Relaxed structures from a DFT study of these cases, among others:
- the reaction 1/2 S2(g) → S(surface) on initially bare Mo(110), after adsorbing 1.2 S per nm²
- the reaction S(g) → S(surface) on initially bare Mo(110), after adsorbing 1.2 S per nm²
- the reaction H2S(g) → S(surface) + H2(g) on initially bare Mo(110), after adsorbing 1.2 S per nm²
- the removal of one surface atom as Mo(g) on initially bare Mo(110), after adsorbing 1.2 S per nm²
- the removal of one surface atom as Mo(g) on bare Mo(110)
- the reaction 1/2 S2(g) → S(surface) on initially bare Mo(110), after adsorbing 3.6 S per nm²
- the reaction S(g) → S(surface) on initially bare Mo(110), after adsorbing 3.6 S per nm²
- the reaction H2S(g) → S(surface) + H2(g) on initially bare Mo(110), after adsorbing 3.6 S per nm²

They can include metastable forms and reference structures, such as a clean host or a free molecule. Learned potentials proposed many of the starting structures, and made any amorphous part.

The surface at one coverage (Mo60S), relaxed in r2SCAN+rVV10 with the first 24 atoms held:
61
Lattice="10.4275 0 0 -3.7918 8.0437 0 0 0 28" pbc="T T F"
Mo 1.422 0.67 2
Mo 6.636 0.67 2
Mo -0.948 2.011 2
Mo 4.266 2.011 2
Mo 1.896 3.352 2
Mo 7.11 3.352 2
Mo -0.474 4.692 2
Mo 4.74 4.692 2
Mo -2.844 6.033 2
Mo 2.37 6.033 2
Mo 0 7.373 2
Mo 5.214 7.373 2
Mo 0 0 4.223
Mo 5.214 0 4.223
Mo 2.844 1.341 4.223
Mo 8.058 1.341 4.223
Mo 0.474 2.681 4.223
Mo 5.688 2.681 4.223
Mo -1.896 4.022 4.223
Mo 3.318 4.022 4.223
Mo 0.948 5.363 4.223
Mo 6.162 5.363 4.223
Mo -1.422 6.703 4.223
Mo 3.792 6.703 4.223
Mo 1.423 0.663 6.438
Mo 4.265 2.018 6.438
Mo 1.894 3.35 6.448
Mo -0.479 4.698 6.438
Mo 2.375 6.027 6.438
Mo 0.002 7.374 6.448
Mo 6.638 0.672 6.451
Mo 9.477 2.01 6.45
Mo 7.108 3.354 6.457
Mo 4.742 4.693 6.456
Mo 7.581 6.032 6.456
Mo 5.215 7.371 6.457
Mo 0.504 2.696 8.635
Mo 1.391 8.03 8.635
Mo 10.422 0.009 8.705
Mo 2.844 1.341 8.673
Mo 8.058 1.341 8.682
Mo 5.693 2.672 8.705
Mo 3.334 4.029 8.678
Mo 8.535 4.013 8.705
Mo 0.948 5.363 8.672
Mo 6.162 5.362 8.712
Mo -1.438 6.696 8.678
Mo 3.788 6.712 8.705
Mo 6.565 0.638 10.819
Mo 1.423 0.672 10.802
Mo -0.878 2.045 10.819
Mo 4.264 2.009 10.802
Mo 1.892 3.351 10.765
Mo -0.473 4.694 10.802
Mo 4.749 4.696 10.811
Mo 2.368 6.032 10.802
Mo 7.574 6.029 10.811
Mo 0.003 7.374 10.765
Mo 7.12 3.331 10.893
Mo 5.203 7.394 10.893
S 8.062 1.331 12.54

The surface at one coverage (Mo60S3), relaxed in r2SCAN+rVV10 with the first 24 atoms held:
63
Lattice="10.4275 0 0 -3.7918 8.0437 0 0 0 28" pbc="T T F"
Mo 1.422 0.67 2
Mo 6.636 0.67 2
Mo -0.948 2.011 2
Mo 4.266 2.011 2
Mo 1.896 3.352 2
Mo 7.11 3.352 2
Mo -0.474 4.692 2
Mo 4.74 4.692 2
Mo -2.844 6.033 2
Mo 2.37 6.033 2
Mo 0 7.373 2
Mo 5.214 7.373 2
Mo 0 0 4.223
Mo 5.214 0 4.223
Mo 2.844 1.341 4.223
Mo 8.058 1.341 4.223
Mo 0.474 2.681 4.223
Mo 5.688 2.681 4.223
Mo -1.896 4.022 4.223
Mo 3.318 4.022 4.223
Mo 0.948 5.363 4.223
Mo 6.162 5.363 4.223
Mo -1.422 6.703 4.223
Mo 3.792 6.703 4.223
Mo 6.64 0.662 6.438
Mo -0.952 2.02 6.438
Mo 1.9 3.343 6.438
Mo 4.735 4.701 6.438
Mo -2.839 6.024 6.438
Mo -0.004 7.382 6.438
Mo 1.419 0.669 6.459
Mo 4.269 2.013 6.459
Mo 7.107 3.35 6.459
Mo -0.47 4.694 6.459
Mo 2.367 6.031 6.459
Mo 5.217 7.375 6.459
Mo 0.001 -0.001 8.62
Mo 5.688 2.681 8.62
Mo 0.949 5.361 8.62
Mo 2.844 1.341 8.675
Mo 8.059 1.34 8.715
Mo 0.474 2.68 8.715
Mo -1.896 4.023 8.675
Mo 3.319 4.021 8.716
Mo 6.162 5.362 8.715
Mo -1.421 6.703 8.716
Mo 3.792 6.704 8.675
Mo 1.422 8.043 8.715
Mo 1.348 0.634 10.829
Mo 4.342 2.045 10.829
Mo 7.036 3.315 10.829
Mo -0.397 4.725 10.829
Mo 2.297 5.995 10.829
Mo 5.291 7.406 10.829
Mo 6.634 0.676 10.856
Mo -0.944 2.005 10.853
Mo 1.894 3.357 10.857
Mo 4.744 4.685 10.854
Mo -2.847 6.038 10.857
Mo 0.003 7.367 10.853
S 2.836 1.359 12.525
S -1.909 4.052 12.525
S 3.772 6.747 12.525

The surface at one coverage (Mo60S4), relaxed in r2SCAN+rVV10 with the first 24 atoms held:
64
Lattice="10.4275 0 0 -3.7918 8.0437 0 0 0 28" pbc="T T F"
Mo 1.422 0.67 2
Mo 6.636 0.67 2
Mo -0.948 2.011 2
Mo 4.266 2.011 2
Mo 1.896 3.352 2
Mo 7.11 3.352 2
Mo -0.474 4.692 2
Mo 4.74 4.692 2
Mo -2.844 6.033 2
Mo 2.37 6.033 2
Mo 0 7.373 2
Mo 5.214 7.373 2
Mo 0 0 4.223
Mo 5.214 0 4.223
Mo 2.844 1.341 4.223
Mo 8.058 1.341 4.223
Mo 0.474 2.681 4.223
Mo 5.688 2.681 4.223
Mo -1.896 4.022 4.223
Mo 3.318 4.022 4.223
Mo 0.948 5.363 4.223
Mo 6.162 5.363 4.223
Mo -1.422 6.703 4.223
Mo 3.792 6.703 4.223
Mo 1.415 0.677 6.427
Mo 4.272 2.005 6.43
Mo 7.108 3.355 6.45
Mo -0.473 4.685 6.431
Mo 2.37 6.043 6.427
Mo 6.643 0.675 6.465
Mo 9.472 2.008 6.465
Mo 1.898 3.349 6.455
Mo 4.739 4.692 6.461
Mo -2.843 6.033 6.46
Mo 0 7.371 6.456
Mo 5.217 7.366 6.45
Mo 5.181 0.003 8.645
Mo 0.493 2.708 8.645
Mo 3.336 4.023 8.602
Mo -1.433 6.688 8.603
Mo 0.001 0.009 8.724
Mo 2.841 1.335 8.688
Mo 8.066 1.323 8.661
Mo 5.697 2.667 8.725
Mo 8.537 4.005 8.724
Mo 0.953 5.361 8.688
Mo 6.162 5.361 8.693
Mo 3.784 6.708 8.725
Mo 1.436 0.638 10.816
Mo 1.932 3.354 10.797
Mo 4.662 4.656 10.832
Mo 2.386 6.002 10.815
Mo -2.768 6.068 10.83
Mo -0.025 7.347 10.798
Mo 6.679 0.684 10.902
Mo 4.237 2.033 10.858
Mo 9.441 1.986 10.901
Mo 7.099 3.376 10.882
Mo -0.471 4.728 10.859
Mo 5.224 7.351 10.958
S 6.196 5.29 12.537
S 4.932 0.348 12.568
S 0.388 3.114 12.567
S 8.283 0.863 12.688

The surface at one coverage (Mo60S6), relaxed in r2SCAN+rVV10 with the first 24 atoms held:
66
Lattice="10.4275 0 0 -3.7918 8.0437 0 0 0 28" pbc="T T F"
Mo 1.422 0.67 2
Mo 6.636 0.67 2
Mo -0.948 2.011 2
Mo 4.266 2.011 2
Mo 1.896 3.352 2
Mo 7.11 3.352 2
Mo -0.474 4.692 2
Mo 4.74 4.692 2
Mo -2.844 6.033 2
Mo 2.37 6.033 2
Mo 0 7.373 2
Mo 5.214 7.373 2
Mo 0 0 4.223
Mo 5.214 0 4.223
Mo 2.844 1.341 4.223
Mo 8.058 1.341 4.223
Mo 0.474 2.681 4.223
Mo 5.688 2.681 4.223
Mo -1.896 4.022 4.223
Mo 3.318 4.022 4.223
Mo 0.948 5.363 4.223
Mo 6.162 5.363 4.223
Mo -1.422 6.703 4.223
Mo 3.792 6.703 4.223
Mo 1.425 0.663 6.426
Mo 4.265 2.016 6.429
Mo 7.107 3.356 6.428
Mo -0.471 4.685 6.426
Mo 2.369 6.037 6.429
Mo 5.211 7.377 6.428
Mo 6.637 0.668 6.474
Mo -0.949 2.012 6.468
Mo 1.897 3.354 6.468
Mo 4.741 4.69 6.474
Mo 7.582 6.033 6.468
Mo 0 7.376 6.468
Mo 5.207 0.01 8.624
Mo 8.055 1.354 8.623
Mo 0.487 2.655 8.614
Mo 3.312 4.031 8.626
Mo 6.159 5.373 8.625
Mo -1.41 6.676 8.614
Mo 2.848 1.339 8.719
Mo 5.688 2.679 8.733
Mo 8.53 4.017 8.719
Mo 0.952 5.361 8.719
Mo 3.792 6.7 8.732
Mo 6.634 8.039 8.719
Mo 1.43 0.656 10.875
Mo 6.639 0.662 10.877
Mo -0.939 2.001 10.865
Mo 4.268 2.007 10.903
Mo 1.899 3.341 10.865
Mo 7.109 3.35 10.9
Mo -0.468 4.676 10.875
Mo 4.742 4.684 10.879
Mo -2.835 6.024 10.865
Mo 2.37 6.034 10.903
Mo 0.002 7.361 10.864
Mo 5.214 7.373 10.899
S 5.024 0.354 12.612
S 7.898 1.728 12.61
S 0.697 2.21 12.605
S 3.122 4.388 12.613
S 6.002 5.752 12.61
S -1.199 6.229 12.605

The surface at one coverage (Mo60S9), relaxed in r2SCAN+rVV10 with the first 24 atoms held:
69
Lattice="10.4275 0 0 -3.7918 8.0437 0 0 0 28" pbc="T T F"
Mo 1.422 0.67 2
Mo 6.636 0.67 2
Mo -0.948 2.011 2
Mo 4.266 2.011 2
Mo 1.896 3.352 2
Mo 7.11 3.352 2
Mo -0.474 4.692 2
Mo 4.74 4.692 2
Mo -2.844 6.033 2
Mo 2.37 6.033 2
Mo 0 7.373 2
Mo 5.214 7.373 2
Mo 0 0 4.223
Mo 5.214 0 4.223
Mo 2.844 1.341 4.223
Mo 8.058 1.341 4.223
Mo 0.474 2.681 4.223
Mo 5.688 2.681 4.223
Mo -1.896 4.022 4.223
Mo 3.318 4.022 4.223
Mo 0.948 5.363 4.223
Mo 6.162 5.363 4.223
Mo -1.422 6.703 4.223
Mo 3.792 6.703 4.223
Mo 1.411 0.677 6.432
Mo 4.259 2.008 6.434
Mo 7.111 3.335 6.443
Mo -0.462 4.68 6.444
Mo 4.735 4.693 6.446
Mo -2.842 6.03 6.442
Mo 2.376 6.036 6.434
Mo 0.003 7.378 6.447
Mo 5.216 7.386 6.432
Mo 6.645 0.668 6.465
Mo -0.949 2.013 6.469
Mo 1.892 3.342 6.464
Mo 5.249 0.003 8.646
Mo 3.293 3.997 8.646
Mo 6.135 5.363 8.578
Mo -1.405 6.724 8.578
Mo -0.003 0.008 8.702
Mo 2.851 1.337 8.706
Mo 8.09 1.305 8.726
Mo 0.481 2.634 8.726
Mo 5.711 2.663 8.673
Mo -1.878 3.982 8.682
Mo 0.947 5.333 8.673
Mo 3.791 6.696 8.705
Mo -2.8 5.941 10.733
Mo 7.036 3.438 10.819
Mo 4.65 4.535 10.838
Mo -0.493 4.804 10.819
Mo 0.179 7.343 10.838
Mo 4.164 1.95 10.911
Mo 2.483 6.072 10.91
Mo 1.448 0.472 11.037
Mo 6.71 0.766 11.046
Mo 1.777 3.355 11.045
Mo 5.351 7.227 11.037
Mo -0.962 2.042 11.123
S 6.213 5.22 12.508
S -1.344 6.573 12.508
S 4.953 0.537 12.631
S 3.07 4.565 12.63
S -0.218 0.464 12.731
S 2.517 1.811 12.656
S 7.663 2.216 12.707
S 0.052 3.544 12.707
S 3.637 7.254 12.656

The surface at one coverage (Mo60S12), relaxed in r2SCAN+rVV10 with the first 24 atoms held:
72
Lattice="10.4275 0 0 -3.7918 8.0437 0 0 0 28" pbc="T T F"
Mo 1.422 0.67 2
Mo 6.636 0.67 2
Mo -0.948 2.011 2
Mo 4.266 2.011 2
Mo 1.896 3.352 2
Mo 7.11 3.352 2
Mo -0.474 4.692 2
Mo 4.74 4.692 2
Mo -2.844 6.033 2
Mo 2.37 6.033 2
Mo 0 7.373 2
Mo 5.214 7.373 2
Mo 0 0 4.223
Mo 5.214 0 4.223
Mo 2.844 1.341 4.223
Mo 8.058 1.341 4.223
Mo 0.474 2.681 4.223
Mo 5.688 2.681 4.223
Mo -1.896 4.022 4.223
Mo 3.318 4.022 4.223
Mo 0.948 5.363 4.223
Mo 6.162 5.363 4.223
Mo -1.422 6.703 4.223
Mo 3.792 6.703 4.223
Mo 1.44 0.671 6.435
Mo 6.643 0.672 6.43
Mo -0.939 2.006 6.427
Mo 1.889 3.352 6.449
Mo 4.737 4.688 6.445
Mo 2.35 6.023 6.441
Mo 7.581 6.032 6.427
Mo -0.003 7.381 6.425
Mo 5.21 7.369 6.433
Mo 4.274 2.028 6.47
Mo 7.112 3.344 6.466
Mo -0.491 4.683 6.456
Mo 0.011 0.006 8.616
Mo 2.844 1.395 8.622
Mo 0.937 5.324 8.62
Mo 6.182 5.288 8.641
Mo 3.726 6.72 8.638
Mo 5.242 0.012 8.704
Mo 8.06 1.409 8.668
Mo 0.51 2.66 8.709
Mo 5.702 2.656 8.725
Mo 8.53 3.991 8.68
Mo -1.453 6.68 8.711
Mo 3.316 4.046 8.751
S 5.262 7.202 10.309
S -0.086 7.598 10.379
Mo 4.706 4.859 10.809
Mo 9.548 1.746 10.877
Mo 1.846 3.413 10.857
Mo -0.599 4.516 10.907
Mo 7.439 6.175 10.879
Mo 7.014 0.397 10.991
Mo 1.702 0.756 11.025
Mo 4.429 1.915 11.02
Mo 7.141 3.34 11.041
Mo 1.904 6.145 11.059
Mo -0.533 6.639 12.436
S 3.773 6.418 12.47
S 6.65 7.936 12.502
S 5.354 3.475 12.593
S 5.233 0.181 12.658
S 8.009 1.809 12.655
S 2.738 2.148 12.688
S -2.254 4.871 12.706
S 0.991 4.708 12.785
Mo 1.608 0.64 13.996
S -1.003 7.002 14.793
S 0.581 1.82 15.433

A gas (MoS, net moment 4 μB), relaxed in r2SCAN+rVV10:
2
MoS
Mo -0.029 0.006 -1.063
S 0.029 -0.006 1.063
